P4mm BaTiO3 (100) covered by I4/mcm SrS2 (112) by r2SCAN+rVV10 -> work of separation per unit area 1.16 J/m^2, minimum distance across the interface d_min 2.45 Å, interfacial dipole energy -0.0406 eV
Sc3MnC4 (Immm) by r2SCAN -> bulk modulus B 167 GPa
I-42d CuInSe2 (110) covered by P42/nmc Zn3P2 (100) by r2SCAN+rVV10 -> work of separation per unit area 1.27 J/m^2, minimum distance across the interface d_min 2.27 Å, interfacial dipole energy -0.0460 eV
Sb (0001)/NaF (110) by r2SCAN+rVV10 with HSE06 band edges -> Schottky barrier height for electrons 4.54 eV
Pmn21 Cu2ZnSiS4 (110) covered by R-3 Pd20Te7 (10-11) by r2SCAN+rVV10 -> minimum distance across the interface d_min 2.35 Å, interfacial dipole energy -0.0390 eV
MgI2/ZrNI van der Waals heterostructure by r2SCAN+rVV10 -> interlayer binding energy per unit area 11.4 meV/Å^2, interface spacing 3.84 Å, interface dipole potential step -0.0249 eV
R-3m LaCuO2 (01-12) covered by Pca21 CoAsS (010) by r2SCAN+rVV10 -> work of separation per unit area 0.808 J/m^2, minimum distance across the interface d_min 2.06 Å, interfacial dipole energy 1.12 eV
R3m BaTiO3 (11-20) covered by Pm-3m Ti3AlN (110) by r2SCAN+rVV10 -> minimum distance across the interface d_min 1.91 Å, interfacial dipole energy -0.105 eV
P42/mnm SnO2 (100) covered by Pnma PrScO3 (100), coincidence cell 2 by r2SCAN+rVV10 with HSE06 band edges (remark: 4f levels left out) -> valence band lineup (film measured from the substrate) 0.659 eV, conduction band lineup (film measured from the substrate) 3.87 eV
MoSeTe/MoS2 van der Waals heterostructure by r2SCAN+rVV10 with HSE06 band edges -> conduction band lineup (top layer measured from the bottom layer) 0.683 eV
Fm-3m PbPo (111) covered by P3121 AlPO4 (0001) by r2SCAN+rVV10 -> work of separation per unit area 1.00 J/m^2, minimum distance across the interface d_min 2.38 Å, interfacial dipole energy 1.94 eV
P-3m1 TiSe2(0001) on Pm-3m NbIr3(111) by r2SCAN+rVV10 -> work of separation per unit area 1.66 J/m^2, minimum distance across the interface d_min 2.45 Å, work function of the film minus that of the substrate 0.226 eV